First-principles data

| crystal | space group | case | theory | remark | result |
|---|---|---|---|---|---|
| A15 IrV$_3$ | - | +3.6% (111) biaxial strain | PBEsol | without LO-TO splitting | highest zone-center phonon frequency 310 cm⁻¹ |
| BiRuSe | P2$_1$/c | - | r2SCAN | without LO-TO splitting | highest zone-center phonon frequency 272 cm⁻¹ |
| Hf2Mo2C3N | Pmmm | - | HSE06 | - | volume 11.3 Å³ per atom |
| C$_3$Mo$_4$Si | Pmm2 | - | rev-vdW-DF2 | doubtful: it includes the strain energy of another functional's geometry | formation energy 0.01 eV per atom |
| Mo$_2$Ta | P4/nmm | - | r2SCAN | - | lattice constant a 3.187 Å; lattice constant c 9.665 Å; density 12.62 g/cm³; mean distance to the nearest neighbour 2.744 Å |
| Br$_2$Pb$_2$Te | R-3m | at the lattice parameters of Pb$_2$SeBr$_2$ | HSE06 | - | theoretical band gap 2.31 eV |
| Al$_2$Fe$_3$Ga | P4/mmm | ε$_{biax}$ = -3.6% in the (001) plane, all other strains zero | PET-OMat-S (machine-learned potential) | - | lowest optical phonon at the zone centre (negative if imaginary) 167.2 cm⁻¹ |
| AlB2-type YB2 | P6/mmm | - | HSEsol | - | density of states within about 0.4 eV of the Fermi level 0.246 states/eV per atom |
| BiBrSe | P6$_3$mc | - | r²SCAN+D3(BJ) | - | lowest optical phonon at the zone centre (negative if imaginary) 17.98 cm⁻¹ |
| Cs3Au2Br | Immm | - | r2SCAN | - | formation energy -0.91 eV per atom |
| CMgN$_2$ | R-3m | -1% (11-20) biaxial strain | PBE0 | - | theoretical smallest direct gap 6.610 eV |
| B$_4$Co$_6$FeMn | Amm2 | - | MACE-MPA-0 (machine-learned potential) | - | formation energy -0.28 eV per atom |
| CoKO$_2$ | P4/nmm | ε$_{biax}$ = +2% in the (001) plane, all other strains zero | PET-OMat-S (machine-learned potential) | not the ground state | energy relative to the unstrained cell 7.227 meV/atom; mean in-plane stress, positive in tension 3.799 GPa |
| AgCuNb$_3$ | I4mm | - | r2SCAN | - | density of states within about 0.4 eV of the Fermi level 0.585 states/eV per atom; highest zone-centre vibration of the computed cell 248.3 cm⁻¹; energy of mixing from Nb3Cu2 and Nb3Ag2 in the I4/mmm structure 12.23 meV/atom |
| AlInMn | P4$_2$/mmc | - | HSE12s | not the ground state | theoretical band gap 0.00 eV |
| Hg$_3$LaSi | Fmm2 | - | r²SCAN+SOC | - | volume 23.3 Å³ per atom |